Simulation summary

Within AM05, TiV2MoSi2 (titanium vanadium molybdenum silicide) in Pm, no. 6 is found to have an electronic density of states near the Fermi level (within about 0.4 eV) of 0.747 states/eV per atom. Within r²SCAN, the Pt_Fe defect (next to 8 Fe) in Fe5Al intermetallic in C2/m, no. 12 (1 out of 20) is found to have an electronic density of states near the Fermi level (within about 0.4 eV) of 0.565 states/eV per atom, a spin polarisation in the vicinity of the Fermi level of -40.09 %, a net μ_spin per cell of 49.98 μB and a maximum site-projected spin moment of 2.863 μB. The Ga_Al defect (13-fold site) in Ti2RuNi2Al5 intermetallic in P4/mmm, no. 123 (1 out of 20) was studied in GGA-PBEsol, where its electronic density of states near the Fermi level (within about 0.4 eV) equals 0.620 states/eV per atom. Within OFR2, Ca5PdGa2 intermetallic in Fmmm, no. 69 is found to have an electronic density of states near the Fermi level (within about 0.4 eV) of 0.754 states/eV per atom. The Cu_Pt defect in L12 Pt3Sn (1 out of 24) was studied in HSE06, where its electronic density of states near the Fermi level (within about 0.4 eV) equals 0.183 states/eV per atom. The neutral Cd_Zr defect in ZrCd intermetallic in P4/nmm, no. 129 (36-atom host supercell) was studied in GGA-PBEsol, where its electronic density of states near the Fermi level (within about 0.4 eV) equals 0.715 states/eV per atom. Within HISS, Ti3Cu2Ga intermetallic in P4/mmm, no. 123 is found to have an electronic density of states near the Fermi level (within about 0.4 eV) of 0.719 states/eV per atom. Within r2SCAN+SOC, a neutral As interstitial in Sr5Si2As in I4/mcm (32-atom cell) is found to have an electronic density of states near the Fermi level (within about 0.4 eV) of 0.252 states/eV per atom. The neutral Ti_Te defect (site 4 of 5) in HfTi4Te10 (hafnium titanium telluride) in P-3m1, no. 164 (45-atom host supercell) was studied in r2SCAN+D3(BJ)-ATM, where its electronic density of states near the Fermi level (within about 0.4 eV) equals 0.587 states/eV per atom. Within rMS-RPBEl, NiAgIn4 in P4/mmm is found to have an electronic density of states near the Fermi level (within about 0.4 eV) of 0.399 states/eV per atom. FeNi2GeO6 in R3, no. 146 was studied in r²SCAN (remark: doubtful), where its electronic density of states near the Fermi level (within about 0.4 eV) equals 0.241 states/eV per atom and its spin polarisation in the vicinity of the Fermi level equals 98.78 %. Within HSE06, the Hf_Y defect in YScAg4 intermetallic in P4/mmm, no. 123 (1 out of 4) is found to have an electronic density of states near the Fermi level (within about 0.4 eV) of 0.321 states/eV per atom.